Relaxed structures from a DFT study of N on O's site near the interface of amorphous HfO2 on amorphous InGa3Zn2O8

They can include metastable forms and reference structures, such as a clean host or a free molecule. Learned potentials proposed many of the starting structures, and made any amorphous part.

A periodic cell (Ga30Hf40In10NO159Zn20, charge +5), relaxed in HSE06:
260
Lattice="11 0 0 0 11 0 0 0 25.96" pbc="T T T"
Ga 0.813 4.802 0.257
O 0.619 1.301 0.376
O 4.402 5.806 0.588
Ga 1.81 9.309 0.576
O 4.304 10.979 0.666
O 0.59 7.951 0.791
O 3.48 8.457 0.853
O 10.252 5.788 0.956
Zn 4.814 1.874 1.088
In 9.737 2.388 1.122
O 7.685 9.931 1.311
O 1.831 5.451 1.699
Zn 7.29 0.796 1.764
O 7.127 5.748 1.779
Zn 7.052 7.893 1.806
In 9.753 9.784 1.87
O 0.993 10.313 1.933
Ga 1.401 1.245 2.143
Ga 4.497 9.727 2.095
O 3.151 1.985 2.189
O 6.316 2.468 2.231
Ga 0.543 6.731 2.298
O 9.015 7.747 2.296
O 0.588 2.984 2.377
In 3.498 6.711 2.414
O 9.327 0.828 2.511
Ga 8.902 5.573 2.536
O 8.926 3.686 2.566
Zn 2.628 3.787 2.735
Zn 5.983 4.36 2.703
O 5.209 8.02 2.852
O 5.75 10.957 3.009
O 1.765 7.822 3.118
O 4.224 4.881 3.373
O 3.316 10.13 3.442
O 10.6 5.76 3.552
Zn 4.053 0.946 3.704
Ga 1.513 9.608 3.725
Zn 7.816 2.662 3.771
Ga 0.151 4.022 3.88
O 10.286 9.583 3.983
O 1.174 0.703 4.068
O 8.2 6.035 4.285
In 10.112 0.709 4.543
In 9.044 7.92 4.494
Ga 6.731 10.591 4.488
O 1.884 4.22 4.581
Ga 5.428 7.834 4.714
O 7.09 8.831 4.668
O 6.533 3.663 4.835
O 3.47 6.863 4.898
O 8.023 0.932 4.956
O 10.202 2.916 5.016
Ga 3.435 5.027 5.177
O 3.718 1.904 5.27
Ga 7.223 5.189 5.536
O 1.611 9.273 5.583
O 5.902 6.414 5.731
O 5.898 0.167 6.016
In 1.944 1.175 6
Zn 5.111 2.885 6.093
Ga 2.766 8.005 6.127
O 4.577 8.651 6.355
O 9.709 7.866 6.464
O 10.807 0.266 6.562
Zn 0.017 9.264 6.694
Ga 7.452 1.022 6.802
Ga 10.48 3.334 6.787
O 4.106 4.477 6.834
Ga 4.751 10.322 7.139
O 1.089 2.577 7.277
O 10.524 5.084 7.281
O 7.928 5.152 7.253
Zn 5.648 7.191 7.431
O 3.044 10.963 7.411
O 6.347 2.323 7.509
O 9.117 2.273 7.57
Ga 9.132 6.557 7.606
O 2.057 7.425 7.724
O 8.312 10.704 7.827
Ga 9.928 0.593 8.2
Zn 0.945 5.871 8.166
O 7.366 7.586 8.318
In 7.731 3.567 8.629
O 0.42 9.801 8.681
O 5.776 10.374 8.658
Ga 4.254 4.612 8.753
O 4.561 6.575 8.929
Ga 7.454 9.368 8.901
Ga 2.225 10.275 8.914
Zn 1.85 2.507 8.966
Zn 5.494 1.461 9.163
O 3.827 2.821 9.2
O 10.196 6.869 9.195
O 2.36 5.406 9.515
Ga 2.854 7.342 9.46
O 3.485 9.123 9.616
O 6.075 4.569 9.657
O 2.054 0.715 10.016
O 9.913 0.971 10.03
O 7.204 1.999 10.013
Ga 10.737 8.654 9.994
In 6.341 6.62 10.217
O 8.961 9.242 10.154
O 8.871 4.167 10.446
O 1 3.043 10.633
O 1.342 7.816 10.629
O 6.443 8.83 10.581
Ga 9.577 5.881 10.669
Ga 4.858 9.849 10.724
O 4.952 0.676 10.888
Ga 8.312 0.926 10.981
Zn 0.512 0.457 11.099
In 3.405 1.947 11.228
Ga 1.766 4.642 11.156
O 8.159 6.811 11.279
Zn 7.073 3.513 11.402
O 0.074 5.356 11.62
O 3.44 4.012 11.69
Ga 7.985 8.723 11.729
In 10.192 3.162 11.895
O 5.086 6.667 11.901
O 0.103 9.633 11.876
O 8.008 10.635 12.27
O 8.167 2.135 12.473
Ga 4.576 5.093 12.548
Ga 1.1 8.101 12.512
O 4.463 9.341 12.453
O 10.828 1.32 12.745
O 2.741 0.981 12.945
O 6.111 4.113 12.92
O 2.17 6.486 12.979
Zn 5.648 8.029 13.217
Zn 10.017 10.493 13.23
O 1.269 3.707 13.263
O 10.554 7.368 13.355
O 7.552 8.254 13.481
Zn 3.366 10.256 13.609
O 9.731 4.254 13.681
Hf 0.363 5.531 13.768
Hf 7.385 0.926 14.024
Hf 1.374 1.918 14.029
O 1.981 8.718 14.184
O 4.342 5.301 14.458
Zn 8.85 7.226 14.455
O 5.634 2.107 14.715
Hf 3.137 6.973 14.768
O 8.822 10.708 14.781
Hf 5.858 4.083 14.928
O 0.504 0.028 15.04
O 4.939 7.954 15.13
O 6.036 10.707 15.134
O 8.355 2.168 15.313
O 7.523 5.099 15.329
O 1.718 5.613 15.401
O 2.813 2.374 15.512
O 0.048 2.447 15.592
O 10.16 5.907 15.561
O 3.269 10.567 15.553
Hf 9.407 3.941 15.65
Hf 4.449 1.072 16.024
Hf 1.39 9.568 16.049
Hf 9.86 0.856 16.084
Hf 6.25 9.095 16.231
O 7.792 7.645 16.272
O 2.51 7.747 16.635
O 10.903 8.121 16.66
Hf 0.674 6.244 17.017
Hf 1.781 3.099 17.126
O 5.752 4.141 17.132
O 0.013 4.171 17.147
Hf 7.267 5.755 17.282
O 8.56 4.344 17.524
O 10.303 10.411 17.455
O 5.794 1.103 17.561
O 5.201 6.881 17.651
O 7.616 9.866 17.716
Hf 9.168 8.539 17.752
O 9.444 1.827 17.882
O 3.489 2.059 17.893
O 5.119 9.495 17.902
O 2.215 10.16 17.851
O 2.211 4.91 18.103
O 1.016 1.811 18.448
Hf 3.356 8.588 18.351
Hf 5.297 2.781 18.7
N 5.359 6.295 18.739
O 8.242 6.898 18.652
Hf 9.974 3.617 18.894
O 10.704 5.862 18.885
Hf 10.054 0.414 19.234
O 1.803 7.539 19.222
Hf 6.45 10.938 19.218
Hf 2.612 0.678 19.371
O 10.136 8.546 19.515
O 4.522 6.582 19.589
O 6.938 2.109 19.698
Hf 1.531 5.576 19.932
O 4.6 1.047 19.977
O 8.661 4.528 20.108
O 3.216 9.641 20.113
O 8.352 10.779 20.093
O 0.775 10.903 20.214
O 0.528 3.901 20.324
O 4.659 3.753 20.364
O 9.796 2.067 20.456
Hf 9.381 6.471 20.451
Hf 0.88 8.841 20.653
O 6.131 9.805 20.923
O 2.37 1.886 21.056
Hf 7.612 3.204 21.331
O 0.309 6.813 21.3
O 8.057 7.703 21.311
Hf 0.468 2.259 21.607
O 2.642 5.71 21.571
Hf 4.655 5.304 21.697
O 6.655 4.927 21.888
Hf 4.35 9.103 21.91
Hf 8.117 9.638 21.85
Hf 4.218 1.985 22.048
O 10.295 9.494 21.959
O 5.259 7.242 22.065
O 2.271 8.45 22.142
O 9.105 5.64 22.395
O 4.202 0.019 22.522
O 6.213 2.167 22.491
O 8.694 2.81 22.957
O 4.136 3.907 23.009
Hf 7.293 6.67 22.985
O 0.446 3.483 23.13
Hf 1.567 6.769 23.105
O 0.438 0.919 23.221
O 7.268 8.675 23.5
O 8.699 10.738 23.512
Hf 10.69 10.136 23.829
Hf 9.603 4.408 23.946
O 3.133 1.693 24.015
O 0.302 8.173 23.971
O 4.27 8.98 23.989
O 3.157 6.328 24.221
O 5.811 5.913 24.392
Hf 7.09 2.163 24.461
O 0.305 5.77 24.532
Hf 3.895 10.881 24.623
O 6.064 0.28 24.655
Hf 1.243 2.183 24.693
O 8.521 6.409 24.705
Hf 4.105 4.469 24.991
O 1.883 10.258 24.962
O 7.989 3.882 25.091
Hf 7.502 9.957 25.188
Hf 4.65 7.465 25.296
O 5.398 2.967 25.44
O 10.637 3.46 25.531
O 2.288 3.801 25.518
Hf 10.178 7.324 25.453
O 9.614 9.373 25.532
O 8.209 1.224 25.874
Zn 7.118 5.4 25.879
O 6.327 8.313 25.934

A periodic cell (Ga30Hf40In10O160Zn20), relaxed in r2SCAN:
260
Lattice="11 0 0 0 11 0 0 0 25.96" pbc="T T T"
Ga 0.898 4.81 0.191
O 0.637 1.297 0.367
Ga 1.836 9.332 0.518
O 4.288 10.953 0.617
O 4.516 5.726 0.73
O 0.574 8.009 0.795
O 3.471 8.421 0.861
Zn 4.773 1.841 0.959
O 10.301 5.798 0.952
In 9.737 2.411 1.077
O 7.709 9.91 1.343
Zn 7.289 0.816 1.728
O 1.847 5.465 1.685
O 7.19 5.839 1.733
Zn 7.086 7.93 1.775
In 9.802 9.783 1.826
O 1.049 10.326 1.92
Ga 4.509 9.743 2.047
Ga 1.411 1.261 2.115
O 6.212 2.601 2.122
Zn 5.698 4.554 2.068
O 3.166 1.994 2.164
Ga 0.524 6.741 2.265
O 9.063 7.742 2.328
O 0.596 2.997 2.377
In 3.483 6.744 2.418
O 9.345 0.836 2.459
O 8.898 3.695 2.539
Ga 8.915 5.583 2.538
Zn 2.653 3.807 2.699
O 5.234 8.055 2.844
O 5.779 0.033 2.967
O 1.727 7.826 3.146
O 4.247 4.885 3.377
O 3.359 10.134 3.447
Zn 7.54 2.854 3.603
O 10.611 5.763 3.561
Zn 4.061 0.977 3.686
Ga 1.525 9.633 3.716
Ga 0.187 4.037 3.879
O 10.307 9.621 3.98
O 1.182 0.724 4.051
O 8.2 6.025 4.298
In 10.089 0.778 4.492
In 9.06 7.935 4.486
Ga 6.748 10.623 4.459
O 1.917 4.228 4.569
Ga 5.434 7.857 4.7
O 7.097 8.857 4.682
O 8.022 0.949 4.924
O 3.475 6.886 4.879
O 10.252 2.942 5.025
O 6.61 3.537 5.091
Ga 3.474 5.037 5.158
O 3.697 1.935 5.254
Ga 7.217 5.171 5.544
O 1.629 9.305 5.583
O 5.896 6.417 5.71
O 5.874 0.215 5.969
In 1.908 1.229 6.004
Ga 2.761 8.009 6.129
Zn 5.064 2.881 6.156
O 4.576 8.677 6.342
O 10.817 0.313 6.544
O 9.74 7.89 6.452
Zn 0.02 9.308 6.67
Ga 7.453 1.092 6.752
Ga 10.452 3.385 6.794
O 4.083 4.508 6.836
Ga 4.741 10.367 7.111
O 1.064 2.638 7.305
O 10.535 5.132 7.294
O 7.935 5.184 7.269
O 3.033 0.008 7.393
Zn 5.662 7.22 7.405
O 6.311 2.309 7.561
O 9.092 2.302 7.555
Ga 9.121 6.606 7.614
O 2.033 7.427 7.714
O 8.312 10.741 7.774
Ga 9.928 0.615 8.198
O 7.403 7.639 8.232
Zn 0.927 5.875 8.276
O 5.773 10.399 8.619
In 7.699 3.592 8.657
O 0.389 9.821 8.655
Ga 4.214 4.657 8.769
O 4.547 6.642 8.875
Ga 7.446 9.414 8.855
Ga 2.196 10.333 8.897
Zn 1.769 2.652 9.016
Zn 5.456 1.534 9.171
O 3.768 2.868 9.154
O 10.203 6.901 9.203
Ga 2.852 7.385 9.452
O 6.02 4.612 9.588
O 2.364 5.467 9.601
O 3.463 9.172 9.569
O 1.949 0.773 9.97
O 9.906 1.002 10.029
Ga 10.719 8.693 10.012
O 7.179 2.038 10.063
O 8.945 9.325 10.129
In 6.328 6.64 10.182
O 8.868 4.164 10.43
O 6.426 8.833 10.487
O 1.337 7.847 10.606
O 1.118 3.145 10.749
Ga 9.556 5.877 10.671
Ga 4.866 9.896 10.665
O 4.838 0.721 10.786
Ga 8.306 0.933 11.007
Zn 0.485 0.456 11.138
In 3.303 2.002 11.217
O 8.148 6.858 11.19
Ga 1.829 4.805 11.403
Zn 7.185 3.48 11.502
O 3.523 4.034 11.699
O 10.979 5.343 11.685
Ga 7.953 8.803 11.692
O 5.057 6.707 11.844
O 0.079 9.618 11.864
In 10.245 3.166 12.01
O 7.701 10.681 12.209
O 4.51 9.398 12.384
O 8.311 2.122 12.488
Ga 4.707 5.094 12.522
Ga 1.129 8.058 12.501
O 10.93 1.303 12.8
O 2.105 6.342 12.844
O 2.767 0.947 12.928
O 6.222 4.152 12.936
Zn 5.674 8.073 13.175
O 1.258 3.723 13.324
O 10.581 7.421 13.413
O 7.581 8.244 13.387
Zn 10.338 10.429 13.458
Zn 3.455 10.242 13.638
O 9.686 4.239 13.794
Hf 0.256 5.536 13.874
Hf 7.381 0.838 14.068
Hf 1.498 1.934 14.103
O 2.09 8.646 14.068
O 4.31 5.277 14.377
Zn 8.894 7.426 14.538
O 5.676 2.049 14.683
Hf 3.169 6.951 14.732
O 8.896 10.708 14.726
Hf 5.773 4.049 15.005
O 4.894 7.994 14.951
O 0.525 10.875 15.05
O 8.408 2.17 15.32
O 6.101 10.653 15.261
O 1.665 5.654 15.393
O 2.942 2.414 15.515
O 7.355 5.11 15.538
O 3.299 10.584 15.539
O 10.088 5.975 15.621
O 0.274 2.304 15.719
Hf 9.155 4.102 15.796
Hf 9.893 0.888 16.094
Hf 4.577 1.024 16.12
Hf 1.549 9.502 16.14
O 7.916 7.888 16.168
Hf 6.149 8.909 16.41
O 2.647 7.693 16.611
O 10.976 8.146 16.717
O 5.406 3.982 16.979
Hf 1.78 3.032 17.149
O 10.959 4.172 17.106
Hf 0.712 6.272 17.089
O 5.42 7.252 17.493
O 10.089 10.418 17.486
O 5.928 1.259 17.609
O 8.396 4.32 17.68
Hf 6.824 5.724 17.73
Hf 9.111 8.526 17.744
O 3.47 1.949 17.908
O 9.442 1.862 17.872
O 7.468 9.74 17.895
O 4.922 9.818 17.917
O 2.105 10.14 17.886
O 2.203 4.86 18.102
O 0.982 1.807 18.518
Hf 3.687 8.239 18.469
O 8.202 6.893 18.678
Hf 5.252 2.915 18.779
Hf 9.96 3.659 18.882
O 10.705 5.806 18.903
O 1.733 7.471 19.059
Hf 10.015 0.439 19.241
Hf 6.38 10.991 19.225
Hf 2.631 0.559 19.333
O 5.934 4.939 19.326
O 10.135 8.463 19.531
O 6.897 2.165 19.775
O 4.612 0.986 19.988
Hf 1.595 5.546 19.959
O 4.283 7.202 20.047
O 3.125 9.592 20.091
O 8.328 10.822 20.138
O 8.761 4.558 20.22
O 0.704 10.858 20.21
O 4.216 3.51 20.435
O 0.581 3.885 20.353
Hf 9.412 6.508 20.447
O 9.759 2.099 20.463
Hf 0.961 8.806 20.515
O 6.128 9.733 20.928
O 2.324 1.697 21.104
Hf 4.815 5.439 21.127
Hf 7.646 3.218 21.311
O 0.362 6.784 21.285
O 8.026 7.671 21.332
Hf 0.479 2.227 21.557
O 2.71 5.674 21.604
Hf 4.36 8.92 21.759
Hf 8.09 9.615 21.826
O 6.652 4.887 21.936
O 10.256 9.449 21.94
Hf 4.206 2.017 21.968
O 2.259 8.427 22.128
O 5.356 7.128 22.288
O 4.176 10.915 22.442
O 6.231 2.124 22.493
O 9.149 5.659 22.453
O 4.233 3.984 22.88
O 8.723 2.78 22.967
Hf 7.27 6.631 23.001
O 0.48 3.447 23.125
Hf 1.637 6.748 23.056
O 0.419 0.903 23.225
O 7.322 8.652 23.547
O 8.675 10.765 23.497
Hf 10.665 10.118 23.751
Hf 9.659 4.368 23.907
O 3.176 1.697 23.976
O 0.335 8.163 23.952
O 4.277 8.887 23.959
Hf 7.117 2.132 24.396
O 3.124 6.314 24.357
O 0.344 5.757 24.51
O 5.855 5.864 24.529
Hf 3.937 10.817 24.467
O 6.069 0.255 24.632
Hf 1.292 2.149 24.658
Hf 4.167 4.432 24.762
O 8.536 6.428 24.754
O 1.912 10.269 24.913
O 8.066 3.828 25.117
Hf 7.513 9.942 25.175
Hf 4.665 7.416 25.29
O 5.437 2.939 25.373
Hf 10.216 7.317 25.401
O 10.7 3.464 25.528
O 2.352 3.78 25.475
O 9.618 9.371 25.512
O 8.194 1.187 25.889
Zn 7.234 5.378 25.859
O 6.291 8.367 25.955
